First-principles data

We ran transition-state theory on r2SCAN+rVV10 on the reaction O-H* + MoCl5 → O-MoCl4* + HCl at a full inhibitor layer of (dimethylamino)trimethylsilane (bound by SiMe3(NMe2) + H* → SiC3H9* + C2H7N; 2.8 per nm²) on amorphous SiO2 with 4.1 OH per nm² (1.45 nm² cell, gas at 10 Pa) (remark: not checked against measurements; an unconfirmed saddle; one patch of a glass that a learned potential made; the separated products may be too high; the slab has a lower form; with estimated vibrations) and found that its log10 of the net rate per site in s⁻¹, ignoring competing reactions (250 °C) is -17.0, its log10 of the net rate per site in s⁻¹, ignoring competing reactions (400 °C) is -13.4 and its log10 of the net rate per site in s⁻¹, ignoring competing reactions (550 °C) is -11.0.